Task: estimate the rVV10 result for HfSn2S2Se4 (C2/m).
Answer: Voigt–Reuss–Hill shear modulus 16.54 GPa, Young's modulus (Voigt–Reuss–Hill average) 42.53 GPa and VRH Poisson's ratio 0.286

Task: estimate the PBEsol result for cubic YFeF6 (Fm-3m).
Answer: Voigt–Reuss–Hill shear modulus 36.50 GPa, Young's modulus (Voigt–Reuss–Hill average) 96.49 GPa, C11 227.2 GPa, C12 21.65 GPa, C44 15.05 GPa and maximum local spin moment 4.074 μB